First-principles data

Within r²SCAN, Sc4O [C2/c] is found to have a density of states N(E) averaged over approximately E_F ± 0.4 eV of 1.339 states/eV per atom.
LaNiO3 [R-3c] was studied in TASK, where its density of states N(E) averaged over approximately E_F ± 0.4 eV equals 0.138 states/eV per atom, its spin polarization ratio near the Fermi energy equals 59.32 % and its maximum local spin moment equals 0.976 μ_B.
Ti4P3 [I-43d] was studied in GGA-PBEsol, where its density of states N(E) averaged over approximately E_F ± 0.4 eV equals 0.686 states/eV per atom.
Within r²SCAN+SOC, a neutral Ta vacancy (V_Ta) in Pd6TaCa [P4/mmm] (supercell of 32 atoms) (remark: doubtful) is found to have a density of states N(E) averaged over approximately E_F ± 0.4 eV of 0.657 states/eV per atom.
A Cd-for-Sn substitution (Cd_Sn) in SnSc2Mg [P4/mmm] (1 of 8 replaced) was studied in r²SCAN, where its density of states N(E) averaged over approximately E_F ± 0.4 eV equals 0.889 states/eV per atom.
Within r²SCAN+D3(BJ)+SOC, a neutral C-on-Ga antisite (next to 6 Ga and 6 Mo) in VMo3Ga2C2 [P3m1] (32-atom cell) is found to have a density of states N(E) averaged over approximately E_F ± 0.4 eV of 0.533 states/eV per atom.
A neutral Se vacancy (V_Se) in CuY2Se [P21/m] (supercell of 32 atoms) was studied in AM05, where its density of states N(E) averaged over approximately E_F ± 0.4 eV equals 0.750 states/eV per atom.
Hf substituting for Zr in Zr2MoB6 [P6/mmm] (1 in 12) was studied in GGA-PBEsol, where its density of states N(E) averaged over approximately E_F ± 0.4 eV equals 0.368 states/eV per atom.
Pt2RhTi3 [P4/mmm] was studied in GGA-PBEsol, where its density of states N(E) averaged over approximately E_F ± 0.4 eV equals 1.029 states/eV per atom, its Hill shear modulus equals 78.12 GPa, its Hill-averaged Young's modulus equals 208.9 GPa, its C11 equals 326.2 GPa, its C12 equals 140.3 GPa and its C13 equals 162.6 GPa.
Within HSE06+D3(BJ), a neutral Se vacancy (next to 1 Sn and 2 Ta) in TaSn3S4Se4 [P2/m] (24-atom cell) is found to have a density of states N(E) averaged over approximately E_F ± 0.4 eV of 0.140 states/eV per atom.
A neutral Y vacancy (V_Y) in Rh3YP [I4mm] (supercell of 25 atoms) was studied in HSE, where its density of states N(E) averaged over approximately E_F ± 0.4 eV equals 0.484 states/eV per atom.
Within r²SCAN, Zn6Cu5 [Immm] is found to have a density of states N(E) averaged over approximately E_F ± 0.4 eV of 0.276 states/eV per atom.
A Ta-for-Hf substitution (Ta_Hf) (6-fold site) in SnVHf10Sb4 [C2] (1 of 20 replaced) was studied in r²SCAN+SOC, where its density of states N(E) averaged over approximately E_F ± 0.4 eV equals 0.715 states/eV per atom.
A neutral Cu vacancy in CuAu2Te4 [C2/m] (28-atom cell) was studied in HISS, where its density of states N(E) averaged over approximately E_F ± 0.4 eV equals 0.412 states/eV per atom.
Within LDA, Co substituting for Nb in A15 Nb3Sn [Pm-3n] (1 in 24) is found to have a density of states N(E) averaged over approximately E_F ± 0.4 eV of 1.053 states/eV per atom.
Within GGA-PBEsol, B20 AlPt [P213] (remark: doubtful) is found to have a density of states N(E) averaged over approximately E_F ± 0.4 eV of 0.198 states/eV per atom.